{"formula": "Ir3NiSi2", "sg": "P-4m2", "case": "neutral Ir vacancy (site 3 of 3), 24-atom cell", "xc": "PBEsol", "density of states within about 0.4 eV of the Fermi level [states/eV per atom]": 0.625}
{"formula": "SrTe3", "sg": "#113", "xc": "r2SCAN", "remark": "without LO-TO splitting", "highest zone-center phonon frequency [cm-1]": 167}
{"formula": "Bi2InFeO6", "sg": "#146", "case": "neutral missing Bi atom (site 1 of 2), periodic cell with 30 atoms", "xc": "PBEsol+SOC", "net spin moment of the cell [μB]": 11.96, "largest spin moment on one atom [μB]": 3.830, "largest orbital moment on one atom, in size [μB]": 0.019}
{"formula": "In2S2Se", "case": "two-dimensional structure", "xc": "HSE06", "computed widest gap near the Fermi level [eV]": 1.386, "computed gap between filled and empty levels [eV]": 1.386}
{"formula": "Ga6P3As2Sb", "sg": "#25", "case": "neutral missing Ga atom (site 1 of 6), 24-atom host supercell, chemical potentials taken from the elemental phases", "xc": "AM05", "remark": "doubtful", "formation energy [eV]": 3.4}
{"formula": "La4CuZn", "sg": "#123", "case": "neutral Cu-on-Zn antisite defect, periodic cell with 24 atoms", "xc": "r2SCAN", "density of states within about 0.4 eV of the Fermi level [states/eV per atom]": 1.226}
{"formula": "KGeF2Cl", "sg": "#11", "xc": "r2SCAN", "remark": "doubtful", "hole mass (harmonic mean over directions) [m_e]": 1.372}
{"formula": "Au2GaSn2", "sg": "#36", "xc": "MS-B86bl", "density of states within about 0.2 eV of the Fermi level [states/eV per atom]": 0.250}